Computed values

PBEsol on HSE06 geometries run on HfO2 in Pca21, Si on Hf's site next to Ta on Hf's site, charge -2, spin 1/2, about C1 symmetry (remark: the electron may be partly the host's own) finished: net spin on all the Hf atoms = 0.13 electrons, net spin on all the O atoms = 0.25 electrons, net spin on all the Si atoms = 0.00 electrons, net spin on all the Ta atoms = 0.61 electrons
PBEsol on HSE06 geometries run on HfZrO4 in Pc, N on O's site next to Y on Zr's site, polar orthorhombic phase, Hf and Zr in alternate (001) planes, charge +3, spin 1/2, on the O site with 1 Hf and 2 Zr at a mean 2.11 Å, about C1 symmetry finished: net spin on all the Hf atoms = 0.02 electrons, net spin on all the N atoms = 0.48 electrons, net spin on all the O atoms = 0.46 electrons, net spin on all the Y atoms = 0.02 electrons, net spin on all the Zr atoms = 0.01 electrons